Simulation summary

At the r²SCAN level, LaAu2Sn2 [P21/m] shows a lowest q = 0 optical phonon frequency ν<sub>opt</sub> (minus sign if imaginary) of 26.48 cm-1.
According to HISS, HfZr<sub>2</sub>Zn<sub>3</sub> [P4/mmm] has a lowest q = 0 optical phonon frequency ν<sub>opt</sub> (minus sign if imaginary) of 90.40 cm-1.
At the GGA-PBEsol level, Al<sub>4</sub>AsSb<sub>3</sub> [P3m1] (-1.5% uniaxial strain along [0001]) shows a lowest q = 0 optical phonon frequency ν<sub>opt</sub> (minus sign if imaginary) of 37.97 cm-1, a lattice thermal conductivity (κ<sub>xx</sub> + κ<sub>yy</sub> + κ<sub>zz</sub>)/3 at 300 K of 20.99 W/m-K, a κ<sub>L</sub> perpendicular to c at 300 K of 22.95 W/m-K, a lattice thermal conductivity κ<sub>L</sub> along c at 300 K of 17.08 W/m-K and an orientation-averaged phonon thermal conductivity at 300 K for isotopically pure material of 21.27 W/m-K.
At the GGA-PBEsol level, CSi<sub>3</sub> [R-3m] shows a lowest q = 0 optical phonon frequency ν<sub>opt</sub> (minus sign if imaginary) of 87.31 cm-1.
According to HSE06, In<sub>3</sub>GaN<sub>4</sub> [P-43m] has a lowest q = 0 optical phonon frequency ν<sub>opt</sub> (minus sign if imaginary) of 125.9 cm-1.
According to GGA-PBEsol, TaHfRu<sub>6</sub> [P4/mmm] has a lowest q = 0 optical phonon frequency ν<sub>opt</sub> (minus sign if imaginary) of 92.19 cm-1, a ρ<sub>ph</sub>(300 K) in the ab plane of 20.40 μΩ·cm, a 300 K lattice-scattering resistivity along c of 23.82 μΩ·cm, a λ<sub>ep</sub> of 1.014 and an electronic mean free path at T = 300 K of 3.104 nm.
At the r²SCAN level, In<sub>2</sub>Al<sub>2</sub>P<sub>3</sub>As [R3m] shows a lowest q = 0 optical phonon frequency ν<sub>opt</sub> (minus sign if imaginary) of 44.53 cm-1, an ε<sub>∞</sub> (isotropic average) of 8.708 and a directionally averaged long-wavelength refractive index of 2.951.
At the MACE-MPA-0 (machine-learned potential) level, Ag<sub>2</sub>Cu<sub>2</sub>TiSe<sub>4</sub> [I-42m] shows a lowest q = 0 optical phonon frequency ν<sub>opt</sub> (minus sign if imaginary) of 44.40 cm-1.
At the PET-OMAD-S (machine-learned potential) level, NbSi<sub>2</sub> [Cmcm] shows a lowest q = 0 optical phonon frequency ν<sub>opt</sub> (minus sign if imaginary) of 120.1 cm-1.
At the r²SCAN level, MgZnIn4O8 [F-43m] (-0.75% uniaxial strain along [111]) shows a lowest q = 0 optical phonon frequency ν<sub>opt</sub> (minus sign if imaginary) of 81.95 cm-1, a lattice thermal conductivity (κ<sub>xx</sub> + κ<sub>yy</sub> + κ<sub>zz</sub>)/3 at 300 K of 18.52 W/m-K, a κ<sub>L</sub> perpendicular to c at 300 K of 18.55 W/m-K, a lattice thermal conductivity κ<sub>L</sub> along c at 300 K of 18.44 W/m-K and an orientation-averaged phonon thermal conductivity at 300 K for isotopically pure material of 18.63 W/m-K.
According to vdW-DF-C09, RuO<sub>4</sub> [I-42m] (at 1.5 GPa) has a lowest q = 0 optical phonon frequency ν<sub>opt</sub> (minus sign if imaginary) of 129.1 cm-1.
According to r²SCAN, chalcopyrite CuGaSe2 [I-42d] has a lowest q = 0 optical phonon frequency ν<sub>opt</sub> (minus sign if imaginary) of 65.48 cm-1, a lattice thermal conductivity (κ<sub>xx</sub> + κ<sub>yy</sub> + κ<sub>zz</sub>)/3 at 300 K of 8.619 W/m-K, a κ<sub>L</sub> perpendicular to c at 300 K of 8.252 W/m-K and an orientation-averaged phonon thermal conductivity at 300 K for isotopically pure material of 8.694 W/m-K.